DFT results

surface reaction CFCO_ads → CF_ads + CO_ads over Ru(0001) by rev-vdW-DF2 => transition-state C–C bond length for the bond being broken 1.64 Å, modulus of the imaginary harmonic frequency of the transition structure on a rigid slab 164 cm⁻¹, q_Bader(ads) at the TS -0.86 e, ZPE correction to the forward barrier -0.05 eV
clean Pt(111), ethanol adsorbed, supercell area 1.07 nm², p_gas = 10 Pa by transition-state theory on optB88-vdW//r2SCAN+rVV10 (remark: not checked against measurements; its electronic state is in doubt) => log10 of the equilibrium fractional coverage by the intact molecule at 250 °C, ignoring reactions -6.0
substrate-free HfO2 film with a thickness of 4 cation layers, cut parallel to the (001) plane of the polar Pca21 crystal, [001] polar axis, fluorine replacing oxygen 2 for 1, 2 O replaced per 26 Å² on each face, face polarity from the unrelaxed cut by PBEsol on r2SCAN+rVV10 geometries (remark: not checked against measurements; the film left that phase as it relaxed, and what it became depends on the search; rough, as the bare film leaves this phase) => surface reaction energy for HF on the bare film, per O swapped for 2 F with H2O eliminated (negative if downhill) -2.449 eV
amorphous Ga-Zn-O with Ga:Zn = 5:1, O atom (bonded to 3 Ga and 1 Zn; 3.78 Å from the defect) at interstitial H (charge +1; as a hydroxyl; nearest metals Ga at 2.4 Å, Ga at 2.6 Å, Ga at 2.6 Å, Ga at 2.8 Å and Ga at 3.4 Å) by HSE06 on r2SCAN geometries (remark: such values missed their lab check; a learned potential made the glass; includes a lasting rearrangement of the glass) => ¹⁷O quadrupolar coupling constant C_Q -1.72 MHz
non-crystalline In–Ga–Zn oxide with [In]:[Ga]:[Zn] = 5:1:3, O atom (bonded to 2 In, 1 Ga and 1 Zn at 1.89 to 2.42 Å), non-defective cell, melt-quench realization 4 by LAK on r2SCAN geometries (remark: such values missed their lab check; a learned potential made the glass) => ¹⁷O quadrupolar coupling constant C_Q 3.63 MHz
wurtzite AlN containing 4.17 at.% boron relative to total cations, (0001) film, -2% biaxial strain, one Al46B2N48 SQS by LDA (remark: not checked against measurements) => unit-cell dimension a 3.006 Å, unit-cell parameter c 4.968 Å
cyclo[C(CHCH3)CHCHCHCH]* + O* → cyclo[C(CHCH2)CHCHCHCH]* + OH* on Ir(211) by r2SCAN+rVV10//rev-vdW-DF2 (remark: the same calculation in rev-vdW-DF2 missed its lab check) => activation energy relative to the separately adsorbed reactants 1.42 eV
amorphous Al2O3 with 7.2 OH per nm², reaction ethanedithiol → C2H5S2* + H* (by S-H scission; ethanedithiol = 1,2-ethanedithiol), 1.11 nm² cell by r2SCAN+rVV10 (remark: one patch of a glass that a learned potential made; the slab has a lower form) => q_Bader of the reacting Al atom at the transition state 2.58 e, q_Bader of the reacting O atom at the transition state -1.59 e, q_Bader of the reacting S atom at the transition state -0.58 e, q_Bader of the reacting H atom at the transition state 0.45 e
clean Si-Co-Si trilayer-terminated CoSi2(111), O atom (in C4CoO4; bonded to C; O-C 1.15 Å; one of 6 alike) of reacted Co2(CO)8 (split into 2 × C4CoO4 (on Co and Si)), adsorbed at a surface density of 0.91 × 10¹⁴ per cm² by RPBE ΔSCF on r2SCAN+rVV10 geometries (remark: not checked against measurements; other products may be lower) => O 1s binding energy shift relative to the average over inequivalent O atoms bonded to C in gas-phase Co2(CO)8, with the adsorbate-free surface's work function added -1.99 eV
clean W(110), reaction HfCp(NMe2)3 → C11H22HfN3* + H* (by C-H scission; HfCp(NMe2)3 = (cyclopentadienyl)tris(dimethylamido)hafnium) at a full inhibitor layer of butanoic acid (bound by nPrCOOH → C4H7O* + O* + ½ H2; 4.0 per nm²), less one molecule per cell,, supercell area 1.48 nm², p_gas = 10 Pa by transition-state theory on rev-vdW-DF2//r2SCAN+rVV10 (remark: not checked against measurements; with estimated vibrations) => Arrhenius activation energy for reaction from the adsorbed state (250 °C) 0.91 eV, log10(k/s⁻¹) from the adsorbed state at 250 °C 4.3, log k_b (base 10, backward reaction, s⁻¹) at 250 °C 5.0, log10 of the reactive sticking probability at 250 °C -5.5
amorphous In-Zn oxide (In:Zn = 1:3), O atom (of a hydroxyl; neighbours Zn at 2.16 Å (which has 4 O), In at 2.25 Å (5 O), Zn at 2.26 Å (5 O); H at 0.974 Å; 0.97 Å from the defect) at interstitial H (charge +1; as a hydroxyl; nearest metals Zn at 2.2 Å, Zn at 2.3 Å, In at 2.7 Å, In at 2.8 Å and Zn at 2.9 Å) by r2SCAN with a full core hole (remark: such values missed their lab check; a learned potential made the glass) => shift in the O K-edge absorption threshold with respect to the same atom without the defect 1.76 eV, shift of the intensity-weighted mean energy of the O K-edge absorption vs. the same atom with the defect absent 0.65 eV
the aqueous cleavage of the Si-N bond of SiH(NH2)2-NHSiH3 (a cluster model of hydrogen-rich nitride or polysilazane) by water (helped by H3PO4), 3 further explicit waters, etchant at 1 mol/L, associative path by LC-ωPBE-D3(BJ)/SMD//B3LYP-D4 (remark: this method missed its lab check) => Gibbs free energy change for forming the third intermediate (adduct) from the isolated reactants at 25 °C -46.4 kJ mol⁻¹, Gibbs free energy change from the separated reactants to the fourth intermediate (an adduct) at 25 °C -58.2 kJ mol⁻¹, G_rel of the 5th TS (Si-O bond scission, T = 25 °C, referenced to separated reactants) -34.0 kJ mol⁻¹, free energy of intermediate 5 (adduct) at 25 °C with respect to the separated reactants -68.6 kJ mol⁻¹, INT6 adduct free energy at 25 °C referenced to infinitely separated reactants -25.4 kJ mol⁻¹, ΔG(INT7) vs. separated reactants (adduct, 25 °C) -50.1 kJ mol⁻¹
pristine (001) facet of C54-type TiSi2, surface Ti atom (bonded to H and 8 Si; level with the adsorbate-free surface's top heavy atom) beside intact adsorbed SiHMe3, adsorbed at a surface density of 0.64 × 10¹⁴ per cm² by RPBE ΔSCF on r2SCAN+rVV10 geometries (remark: its lab check passed, but had no case like this; the thin slab distorts; the surface is metastable, as it has a lower form; its calibration, in a metal, may not carry over; at best metastable, as a reacted form is lower) => Ti 2p3/2 core-level binding energy (CLBE, Fermi-level reference, aligned to one measured peak) 453.79 eV
O replacing N at the 180° (10-10) DW in wurtzite-phase AlN, zigzag-type IDB*, defect charge state +1, defect coverage of one per 93 Å² of wall, planar wall displacement by LDA on r2SCAN+rVV10 geometries (remark: not checked against measurements) => total barrier to moving the same area of domain wall with no defect present 2.976 eV
O vacancy with 2 added F atoms near the amorphous HfO2/amorphous InGaZn4O7 interface, at a depth of 0.2 Å in amorphous HfO2 from interface 1 by HSE06 (remark: one site in one model; the defect moves or rebonds away from this site; a lower structure may be missing; not checked against measurements) => energy released on binding 2 free F atoms, for E_F = E_VBM of amorphous InGaZn4O7 2.22 eV, total energy gain from adding 2 free F atoms, with the Fermi level in the middle of the gap of amorphous InGaZn4O7 4.69 eV, E_b relative to 2 free F atoms (positive if bound), E_F at the CBM of a-InGaZn4O7 7.16 eV
copper (Fm-3m), freestanding 1.24 nm (111) film, 6 atomic planes, ordered array of 9 F adatoms per nm² on the upper surface, at 300 K, current flow in the [1-21] direction by RPBE on rescaled r2SCAN geometries (remark: not checked against measurements) => conductance per unit width in the ballistic limit 15.3 G₀/nm, Sharvin conductance per unit cross section G_Sh/A 0.931 ×10¹⁵ S/m², ballistic conductance per unit area normalised by its bulk value 0.868, electrical conductivity normalized to the bulk value for the same constant relaxation time 0.719, ballistic conductance normalised by that of the bare film for the same transport direction 0.873
gas-phase electron-impact dissociative ionization e + GeCl4(NH3) → GeCl3(NH3)⁺ + Cl + 2e by ωB97M-V//ωB97X-D3(BJ) (remark: not checked against measurements) => 0 K thermochemical limit for the reaction 9.84 eV
TiAl (P4/mmm), free-standing 0.45 nm diameter [100] nanowire, indices of the four-atom cell, 4 atoms per repeat, as Al2Ti2, 300 K, current along the wire by RPBE on rescaled r2SCAN geometries (remark: not checked against measurements) => conductance in the ballistic limit 1.99 G₀, Sharvin conductance per unit cross section G_Sh/A 0.934 ×10¹⁵ S/m², ballistic conductance per unit area normalised by its bulk value 1.10, electrical conductivity normalized to the bulk value for the same constant relaxation time 1.16, ratio of majority-spin to total ballistic conductance 0.0 %
α-cristobalite SiO2(101) with 4.9 single silanols per nm², C atom (in C10H23MoN3; bonded to N and 3 C; one of 2 alike) of the adsorbed product of the step O-Mo(NtBu)2(NMe2)* + O → O-Mo(NtBu)2(NMeCH2)* + OH (earlier: Mo(NtBu)2(NMe2)2 binds at O-H and loses NMe2 as HNMe2), coverage 0.61 per nm² by HSE06 ΔSCF on r2SCAN+rVV10 geometries (remark: not checked against measurements; the product may have lower forms) => core-level C 1s binding-energy shift (relative to C bonded to N and 3 C in gaseous Mo(NtBu)2(NMe2)2) 0.13 eV
the aqueous cleavage of the Si-H bond of SiH2F-H by water, 3 further explicit waters, in pure water, associative path by LC-ωPBE-D3(BJ)/SMD//B3LYP-D4 (remark: this method missed its lab check; no saddle was found, so a constrained structure stands in for it; in ωB97M-V/SMD it lies below a neighboring minimum, so is no barrier from that side) => Gibbs free energy of the first transition state (Si-O bond formation) relative to the separated reactants at 25 °C 18.1 kJ mol⁻¹
V_O defect in the interface region of GeO2 on Ge(001), 0.6 Å into the amorphous GeO2 from interface 1, total charge 0, reaction: Ge-Ge + HF → Ge-F + H-Ge by HISS (remark: one path at one site in one model; the bonds that change differ from those named; may include a change elsewhere in the stack; not checked against measurements) => forward activation energy 1.18 eV
F-for-O substitution at the (010)-plane 180° ferroelectric domain wall in o-phase (Pca2_1) Hf0.5Zr0.5O2, with the tetragonal pattern reversed and the polar layers in register, which is locally Pbca, cations ordered in planes that alternate along c, charge +1, defect at (0.25, 0.25, 0.25) of the non-polar parent's cell, 4-fold O site, one defect per 53 Å² of wall by r2SCAN+rVV10 => smallest F bond length, most stable domain-wall configuration 2.17 Å, Bader charge of F at its most stable site at the domain wall -0.82 e, minimum F bond length in the lower-energy domain 2.17 Å, Bader charge on F in the energetically favored domain -0.82 e
CH3CH(CH2)NCHCNC(CH2)CH2* → CH3CH(CH2)NCHCNCCH2* + CH2* over Ni-terminated δ-Ni2Si (100) (b < a < c) by harmonic transition-state theory on optB88-vdW//rev-vdW-DF2 (remark: the same calculation in rev-vdW-DF2 missed its lab check on barriers) => log10(k_f/s⁻¹) at 200 °C -1.5, log10(k_f/s⁻¹) at 300 °C 0.9, log10(k_f/s⁻¹) at 400 °C 2.7, 300 °C reverse rate constant per site at unit coverages, log10(k/s⁻¹) 7.8
the aqueous cleavage of the Si-N bond of Si(NH2)F2-NHSiH3 (a cluster model of silicon nitride) by water (helped by H3PO4), 3 further explicit waters, etchant at 1 mol/L, an alternative to the lowest path found, associative path by r2SCAN-D4/SMD//B3LYP-D4 (remark: this method missed its lab check; ωB97M-V's Si-N barriers are far below those from measured etch rates) => largest free energy barrier at 25 °C measured from the reactants or any preceding minimum 46.9 kJ mol⁻¹